Computed values

amorphous ternary oxide containing indium and gallium in a mole ratio of 2 to 1, O atom (neighbours Ga at 1.79 Å (which has 4 O), In at 2.10 Å (6 O), In at 2.13 Å (6 O)), defect-free, quenched sample 3, 1 eV broadening, energy scale calibrated to ZnO's measured peak | LAK with a full core hole on r²SCAN geometries (remark: such values missed their lab check; a learned potential made the glass) | O K-edge XANES onset energy at σ = 0.25 Mb: 532.04 eV | normalized first moment of the O K-edge XAS spectrum over 528–548 eV: 538.56 eV | 1st peak energy in O K-XANES (of 3 peaks): 534.3 eV | O K-edge NEXAFS peak energy (2nd peak out of 3): 537.6 eV | E_peak (O K-edge absorption, peak 3 of 3): 543.8 eV
amorphous Al2O3 on amorphous SiO2, O atom (bonded to 2 Si at 1.61 to 1.62 Å with an angle of 122°; 3.4 Å from the defect's centre; 1.7 Å into the amorphous SiO2 from the interface) at interstitial H (charge -1; 3.8 Å into the amorphous SiO2 from the interface) in a stack | PBEsol ΔSCF on HSE06 geometries (remark: atoms' shifts narrowly missed their lab check; one small model of the interface; atoms move off their sites) | ΔE_B^final(O 1s), screening term only, vs. the same atom without the defect: -0.01 eV
single Sn adatom at a close-packed step of Ta(110) | r²SCAN+rVV10 (remark: this method missed its lab check on barriers; the slab's magnetism may be an artefact) | energy barrier for hops parallel to the step, at its lower edge: 0.406 eV
(10-14) surface of NiCl2, ligand transfer Cl* + BBr3 → Br* + BClBr2, which hands Br to a top Ni atom (originally bonded to 5 Cl), 1.44 nm² cell | HSE06-D3(BJ)//r²SCAN+rVV10 (remark: not checked against measurements) | pre-reaction adsorption energy, negative for a bound state: -0.95 eV | reaction energy from the separated reactants to the separated products: -0.28 eV | energy of reaction from the isolated reactants to the adsorbed products, without desorption: -0.75 eV | ΔE_des of the gaseous product: 0.47 eV
amorphous SiO2 with 4.1 OH/nm², reaction O-H* + O-GeI3* → (O)2GeI2* + HI (later ligand exchange; following O-H* + GeI4 → O-GeI3* + HI; the grafted Ge is bonded to one O of the surface), 1.45 nm² cell | ωB97M-V//r²SCAN+rVV10 (remark: not checked against measurements; one patch of a glass that a learned potential made) | net reaction energy to the desorbed, separated products: 1.03 eV | reaction energy ΔE before by-product desorption, products adsorbed: 0.67 eV | energy of desorption of the gaseous product: 0.35 eV
oxygen interstitial defect in a-In-Ga-O, In/Ga = 1/1, charge -1, with O bonded to Ga at 1.94 Å, In at 2.05 Å, In at 2.06 Å | r²SCAN (remark: a learned potential made the glass) | Bader charge q_Bader of that O: -1.27 e
bare Au(111), ordered monolayer of the amine C6H7N (R-NH2 → RNH2*, R = phenyl), 3.43 molecules per nm², 1 per cell | r²SCAN+rVV10 on rev-vdW-DF2 geometries (remark: this kind of calculation missed its lab check; such changes were mostly too negative; without the herringbone reconstruction) | ΔΦ: -1.49 eV
SiO2 film on the Si(001) substrate, O atom (bonded to 2 Si at 1.60 to 1.66 Å with an angle of 136°; 3.3 Å from the defect's centre; 0.6 Å into the Si from the interface) at a Si dangling bond (backed by three Si, a model of the Pb1 centre) with P in place of the Si (charge 0; 0.6 Å into the Si from the interface) in a stack | HSE06 ΔSCF (remark: atoms' shifts narrowly missed their lab check; one small model of the interface) | O 1s core-level shift relative to the same atom in the defect-free structure: 0.06 eV
gaseous GeCl(OH), name: chloro(hydroxo)germanium | binary-encounter-Bethe (BEB) theory on G0W0 levels//ωB97X-D3(BJ) (remark: not checked against measurements) | total electron-impact ionization cross section Q_ion(100 eV): 8.46 Å² | total electron-impact ionization cross section Q_ion(200 eV): 6.61 Å² | total electron-impact ionization cross section Q_ion(500 eV): 3.83 Å² | total electron-impact ionization cross section Q_ion(1000 eV): 2.31 Å²
orthorhombic lead(II) zirconate, substitutional tin impurity at the lead site (Sn_Pb), on the 4g site with 4 O neighbours at a mean 2.50 Å | HSE | Sn–O nearest-neighbour bond length for charge -4: 2.39 Å | displacement of Sn from the lattice site in charge state -4: 0.76 Å
the reaction Rh(EtCp)(chd)* → Rh(cyclo[C(CHCH3)CHCHCHCH])(chd)* + H* on Rh(111) precovered with 1.3 (EtCp) per nm², 1.57 nm² cell, chd: 1,3-cyclohexadiene | harmonic transition-state theory on optB88-vdW//rev-vdW-DF2 (remark: the same calculation in rev-vdW-DF2 missed its lab check on clean surfaces' barriers; may be too fast, as any rise to the separated fragments isn't counted) | log10 of the forward rate constant in s⁻¹ at 200 °C: 8.6 | log10 of the forward rate constant in s⁻¹ at 300 °C: 9.4 | log10 of the forward rate constant in s⁻¹ at 400 °C: 9.9
homogeneous gas reaction in which MoH(O)2Cl and SiH4 swap ligands to yield MoH2(O)2 and SiH3Cl | ωB97M-V//ωB97X-D3(BJ) | κ_Eck at 100 °C for the highest-lying TS: 1.1 | κ_Eck at 200 °C for the highest-lying TS: 1 | κ_Eck at 300 °C for the highest-lying TS: 1 | κ_Eck at 400 °C for the highest-lying TS: 1